First-principles data

ordered Hf0.5Ti0.5Si2 [Amm2], -1.5% uniaxial strain along [001], other dimensions held / DFT (PBE) / ⟨dNN⟩ 2.538 Å / d_min(Hf–first shell) 2.675 Å / maximum distance from Hf to its first-shell neighbors 2.983 Å
CaSrTi2O6 [P4/mmm], on the lattice of CaSrZr2O6 / DFT (PBEsol) / ⟨dNN⟩ 2.217 Å / average of the 6 shortest interatomic distances from the Ti site 2.059 Å
In2Ag3Bi2 [C2/m] / DFT (PBE) (remark: doubtful) / ⟨dNN⟩ 2.984 Å / a-axis lattice constant 6.152 Å / unit-cell parameter b 3.522 Å / c-axis lattice parameter 16.00 Å / conventional-cell β 97.13 deg / average of the 6 shortest interatomic distances from the Bi site 3.093 Å
KGdCr2O6 [P4/mmm], -4.5% biaxial strain in the (001) plane, other dimensions held / DFT (PBE) / ⟨dNN⟩ 1.988 Å / d_min(Cr–first shell) 1.801 Å / maximum distance from Cr to its first-shell neighbors 1.924 Å
ScNaF4 [R-3m], on the lattice of ScCuF4 / DFT (PBE) / ⟨dNN⟩ 2.137 Å / average of the 8 shortest interatomic distances from the Na site 2.437 Å
BaSnZr2O6 [Pmm2], -3.6% biaxial strain in the (010) plane, other dimensions held / DFT (PBE) / ⟨dNN⟩ 2.141 Å / d_min(Sn–first shell) 2.360 Å / maximum distance from Sn to its first-shell neighbors 2.369 Å
WRu4Ir [Amm2], -3.6% uniaxial strain along [100], other dimensions held / DFT (PBEsol) / ⟨dNN⟩ 2.597 Å / d_min(W–first shell) 2.590 Å / maximum distance from W to its first-shell neighbors 2.763 Å
In2BiSbSe3Te3, ultrathin sheet, on the lattice of BiAs2SbSe3Te3 / DFT (PBEsol) / ⟨dNN⟩ 2.815 Å / separation of the outermost nuclei along the surface normal 7.289 Å / mean first-shell distance at the In site 2.863 Å